First-principles data

Calculations on Ag₂TaNbO₆ (R-3) with DFT-PBEsol yield a C13 of 156.2 GPa, a C33 of 267.2 GPa, a C44 of 71.98 GPa, an isotropic Poisson ratio (VRH) of 0.343, a longitudinal wave speed cL in a polycrystal of 5.922 km s⁻¹ and a S-wave velocity of the polycrystalline material of 2.896 km s⁻¹.
Calculations on Al2AsSb (R3m) with WC yield a C13 of 33.13 GPa, a C33 of 121.8 GPa and a C44 of 29.83 GPa.
With DFT (LDA), we obtain for ordered AlTe₀.₅Se₀.₅ (P6₃mc) a C13 of 9.76 GPa, a C33 of 33.33 GPa, a C44 of 7.73 GPa and an isotropic Poisson ratio (VRH) of 0.254.
With PBE+D3(BJ), we obtain for ordered AlSe₀.₂₅S₀.₇₅ (P3m1) a C13 of 9.79 GPa, a C33 of 38.74 GPa, a C44 of 8.97 GPa and an isotropic Poisson ratio (VRH) of 0.250.